We ran optPBE-vdW on a neutral native rubidium interstitial in RbHS (R3m) (periodic cell with 36 atoms) (remark: doubtful: the moment doesn't fit the electron count, so bands are partly filled on this k-mesh) and found that its total magnetic moment per cell is 0.749 Bohr magnetons and its largest atomic spin magnetic moment is 0.082 Bohr magnetons.
We ran DFT (PBEsol) on Te substituting for Br (5-fold site) in Rb2HfClBr5 (I4mm) (1 in 20) and found that its total magnetic moment per cell is 1 Bohr magnetons and its largest atomic spin magnetic moment is 0.482 Bohr magnetons.
When bismuth-site germanium in Bi6TeO12 (R-3) (doped with 16.7% germanium) is calculated with optB86b-vdW, the total magnetic moment per cell is 1 Bohr magnetons and the largest atomic spin magnetic moment is 0.333 Bohr magnetons.
We ran MN15-L on germanium-site cadmium in quartz-type GeO2 (doped with 16.7% cadmium) and found that its total magnetic moment per cell is 2 Bohr magnetons and its largest atomic spin magnetic moment is 0.488 Bohr magnetons.
When silver-site manganese in AgInSe2 (R-3m) (doped with 25% manganese) is calculated with BLYP (remark: doubtful: the moment doesn't fit the electron count, so bands are partly filled on this k-mesh), the total magnetic moment per cell is 4.755 Bohr magnetons and the largest atomic spin magnetic moment is 4.428 Bohr magnetons.
When a neutral zirconium-on-rhodium antisite defect in ZrRhAs (F-43m) (periodic cell with 24 atoms) is calculated with AM05 (remark: doubtful: the moment doesn't fit the electron count, so bands are partly filled on this k-mesh), the total magnetic moment per cell is 2.36 Bohr magnetons and the largest atomic spin magnetic moment is 0.427 Bohr magnetons.
We ran r2SCAN meta-GGA on a neutral Ga vacancy in TaMnGa2 (P4/mmm) (32-atom cell) (remark: doubtful) and found that its total magnetic moment per cell is 26.87 Bohr magnetons.
We ran r2SCAN meta-GGA on potassium-site zirconium in KNbO3 (Pm) (substitution level 1/6) (remark: doubtful: the moment doesn't fit the electron count, so bands are partly filled on this k-mesh) and found that its total magnetic moment per cell is 0.666 Bohr magnetons and its largest atomic spin magnetic moment is 0.118 Bohr magnetons.
When titanium-site vanadium in a sheet of Hf2TiSe6 (substitution level 1/4) is calculated with DFT (PBEsol) (remark: doubtful: the moment doesn't fit the electron count, so bands are partly filled on this k-mesh), the total magnetic moment per cell is 1.443 Bohr magnetons and the largest atomic spin magnetic moment is 1.302 Bohr magnetons.
We ran r2SCAN meta-GGA on sulfur-site arsenic in Li2PbSnS2Se2 (C2) (substitution level 1/8) and found that its total magnetic moment per cell is 1 Bohr magnetons and its largest atomic spin magnetic moment is 0.398 Bohr magnetons.
When a neutral antimony monovacancy (6-fold site) in MnSb4Se7 (C2/m) (periodic cell with 36 atoms) is calculated with BEEF-vdW (remark: not the ground state; doubtful: the moment doesn't fit the electron count, so bands are partly filled on this k-mesh), the total magnetic moment per cell is 12.5 Bohr magnetons and the largest atomic spin magnetic moment is 3.968 Bohr magnetons.
We ran DFT (PBEsol) on sulfur-site bromine (site 2 of 3) in wurtzite-stannite Cu2ZnGeS4 (Pmn2_1) (substitution level 1/16) and found that its total magnetic moment per cell is 0.926 Bohr magnetons and its largest atomic spin magnetic moment is 0.166 Bohr magnetons.
When copper-site tungsten in chalcostibite CuSbS2 (Pnma) (substitution level 1/8) is calculated with OFR2, the total magnetic moment per cell is 1 Bohr magnetons and the largest atomic spin magnetic moment is 0.479 Bohr magnetons.
When a neutral fluorine monovacancy (site 2 of 2) in CsRb2BiF6 (R3) (periodic cell with 40 atoms) is calculated with DFT-LDA, the total magnetic moment per cell is 1 Bohr magnetons and the largest atomic spin magnetic moment is 0.808 Bohr magnetons.
When Sc substituting for Sr in SrH2O2 (Pnma) (1 in 8) is calculated with r2SCAN+D3(BJ), the total magnetic moment per cell is 1 Bohr magnetons and the largest atomic spin magnetic moment is 0.027 Bohr magnetons.
When Ga6AlCN6 (C222_1) (pair in the far arrangement) is calculated with vdW-DF2 (remark: doubtful: the moment doesn't fit the electron count, so bands are partly filled on this k-mesh), the total magnetic moment per cell is 1.304 Bohr magnetons and the largest atomic spin magnetic moment is 0.295 Bohr magnetons.
We ran optB88-vdW on sulfur-site bismuth (site 2 of 7) in Ag4HgGe2S7 (Cc) (substitution level 1/14) (remark: doubtful) and found that its total magnetic moment per cell is 0.221 Bohr magnetons and its largest atomic spin magnetic moment is 0.075 Bohr magnetons.
When Sc substituting for Pt in half-Heusler TiPtGe (F-43m) (1 in 8) is calculated with MS0, the total magnetic moment per cell is 3 Bohr magnetons and the largest atomic spin magnetic moment is 0.620 Bohr magnetons.
We ran BEEF-vdW on tin-site iron in SnS2 (Fd-3m) (doped with 6.25% iron) and found that its total magnetic moment per cell is 1.998 Bohr magnetons and its largest atomic spin magnetic moment is 1.858 Bohr magnetons.
We ran LDA+U on lead-site iron in beta-PbO2 (P4_2/mnm) (substitution level 1/8) and found that its total magnetic moment per cell is 3.926 Bohr magnetons and its largest atomic spin magnetic moment is 3.446 Bohr magnetons.
When oxygen-site hydrogen (site 3 of 5) in B-type Gd2O3 (substitution level 1/18) is calculated with TASK, the total magnetic moment per cell is 85 Bohr magnetons and the largest atomic spin magnetic moment is 6.815 Bohr magnetons.
We ran LAK on sulfur-site nitrogen (site 1 of 3) in BaCaGeS4 (P2_1/m) (substitution level 1/16) and found that its total magnetic moment per cell is 1 Bohr magnetons and its largest atomic spin magnetic moment is 0.588 Bohr magnetons.
When strontium-site barium (6-fold site) in Sr2RuAgO6 (R3) (substitution level 1/8) is calculated with r2SCAN meta-GGA, the total magnetic moment per cell is 4 Bohr magnetons and the largest atomic spin magnetic moment is 1.256 Bohr magnetons.
When a neutral oxygen monovacancy (next to 1 Ga) in Sr4RuGaO8 (Cmmm) (periodic cell with 28 atoms) is calculated with HLE16 (remark: not the ground state), the total magnetic moment per cell is 4 Bohr magnetons and the largest atomic spin magnetic moment is 1.534 Bohr magnetons.
We ran r2SCAN+rVV10 on copper-site nickel in Pd5AuCu2 (I4/mmm) (substitution level 1/8) (remark: doubtful) and found that its total magnetic moment per cell is 1.967 Bohr magnetons.
When indium-site gold in corundum-type In2O3 (R-3c) (substitution level 1/12) is calculated with DFT-LDA, the total magnetic moment per cell is 1.96 Bohr magnetons and the largest atomic spin magnetic moment is 0.807 Bohr magnetons.
When a neutral silicon monovacancy (site 1 of 7) in Si7Ge2Sn5 (Cm) (periodic cell with 42 atoms) is calculated with DFT (PBEsol) (remark: doubtful), the total magnetic moment per cell is 0.418 Bohr magnetons and the largest atomic spin magnetic moment is 0.037 Bohr magnetons.
When Na substituting for Ca in Sr2CaO3 (Fddd) (1 in 4) is calculated with r2SCAN meta-GGA, the total magnetic moment per cell is 0.998 Bohr magnetons and the largest atomic spin magnetic moment is 0.111 Bohr magnetons.
We ran AM05 on silicon-site aluminum in Mg2SiO4 (Fddd) (substitution level 1/4) and found that its total magnetic moment per cell is 1 Bohr magnetons and its largest atomic spin magnetic moment is 0.125 Bohr magnetons.
We ran r2SCAN meta-GGA on oxygen-site bromine (site 2 of 3) in Al4CO4 (Cmc2_1) (substitution level 1/16) and found that its total magnetic moment per cell is 1 Bohr magnetons and its largest atomic spin magnetic moment is 0.098 Bohr magnetons.
We ran DFT (PBEsol) on Ni substituting for W in SrWO4 (C2/c) (1 in 4) (remark: doubtful: it relaxed to a cell whose proportions differ from the given one's by over 8%) and found that its total magnetic moment per cell is 4 Bohr magnetons and its largest atomic spin magnetic moment is 1.481 Bohr magnetons.
When chlorine-site oxygen (site 1 of 2) in Cs4AuHCl2 (P2/m) (substitution level 1/8) is calculated with DFT (PBEsol), the total magnetic moment per cell is 1 Bohr magnetons and the largest atomic spin magnetic moment is 0.593 Bohr magnetons.